DFT results

- PbPa₂O₆ (space group No. 162), neutral O-site vacancy (V_O): DFT (r2SCAN) change of the net moment by a vacancy 0.00 μB